LAK on r²SCAN geometries gives an O atom (bonded to 1 In and 2 Ga; 3.25 Å from the defect) at an O vacancy (charge +2; the missing O was bonded to 1 Ga and 2 Zn; nearest metals Zn at 2.2 Å, Zn at 2.4 Å, Ga at 2.5 Å, Ga at 2.7 Å and Ga at 2.7 Å) in amorphous InGaZnO4 (cooled at 270 K/ps) (remark: such values missed their lab check; a learned potential made the glass; includes a lasting rearrangement of the glass) a NQCC C_Q for ¹⁷O of 3.66 MHz.